Computed values

1. low-density a-InGaZnO₄ (ρ = 5.24 g/cm³), O atom (bonded to 2 In and 1 Zn; 3.19 Å from the defect) at interstitial H (charge -1; as H on metal; nearest metals Ga at 1.5 Å, Zn at 2.7 Å, Ga at 2.8 Å, Ga at 3.0 Å and In at 3.0 Å): HSE06 on r2SCAN geometries (remark: such values missed their lab check; a learned potential made the glass; usually not the lowest form at this charge) quadrupole coupling C_Q of ¹⁷O 4.85 MHz
2. α-cristobalite SiO2(101) with 4.9 single silanols per nm², O atom (in C3H9O3Si; bonded to O and C; accepting an H bond from O) of the adsorbed product of the step O-SiMe3* + O3 → O-SiMe2(OOOMe)* (earlier: SiMe3(NMe2) binds at O-H and loses NMe2 as HNMe2), coverage 0.61 per nm²: r2SCAN ΔSCF on r2SCAN+rVV10 geometries (remark: not checked against measurements; the product may have lower forms; less sure, as electrons probably drifted into a level that the hole pulls down) core-level O 1s binding-energy shift (relative to O bonded to O in gaseous O3) -1.58 eV, final-state (screening) part of the O 1s shift (relative to O bonded to O in gaseous O3) -1.57 eV